DFT results

Crystal	Symmetry	Case	Functional	Remark	Result
interstitial O in amorphous InGaZnO4	-	at a site where it rests at charge 0 as a peroxide ion, with O bonded to Ga at 2.04 Å, Zn at 2.16 Å, In at 2.27 Å, and O bonded to Ga at 2.06 Å, Ga at 2.15 Å, In at 2.42 Å, Fermi level at the conduction band minimum, against ½O2	HISS	a learned potential made the glass; not checked against measurements, and a related check on crystals missed; a single hole may be bound too weakly; one site in one model	ΔE_f (charge -1) 0.01 eV
alpha-quartz SiO2	P3221	Os on Si's site, in its lowest form at each charge	DD-r²SCAN	not checked against measurements	defect relaxation volume in charge state +1 at E_F = E_VBM 4.7 Å3; relaxation volume for q = +1, E_F at the CBM 25.4 Å3
am-HfO2 with a surface OH concentration of 6.7 per nm²	-	C atom (bonded to 2 H and 2 C) of intact adsorbed EtCOOH, coverage 0.84 per nm²	HSE06 ΔSCF on r²SCAN+rVV10 geometries	not checked against measurements; one small patch, and a learned potential made the glass	core-level C 1s binding-energy shift (relative to C bonded to 2 H and 2 C in gaseous EtCOOH) -0.84 eV
additional Al adatom on Mo(321) already carrying 5.4 Al atoms/nm²	-	1.11 nm² cell	r²SCAN+rVV10//rev-vdW-DF2	the same calculation in rev-vdW-DF2 missed its lab check on clean surfaces	formation energy against Al(s) -0.63 eV; change in adsorption energy relative to the clean surface (positive = weaker binding) 0.68 eV